Computed values

LDA on r2SCAN+rVV10 geometries gives a freestanding Hf₀.₅Zr₀.₅O₂ membrane with (001) faces and 6 cation layers, derived from the monoclinic P21/c polymorph (Hf/Zr planar ordering, 2×1 surface supercell, bare, 1 Ca_Hf and 1 V_O per 53 Å² cell, dopants in the outermost cation layer at the face that was at the lower vacuum level before doping) (remark: the same calculation in r2SCAN+rVV10 missed its lab check) a segregation energy of Ca from the film's middle, negative if favorable of -2.226 eV per Ca.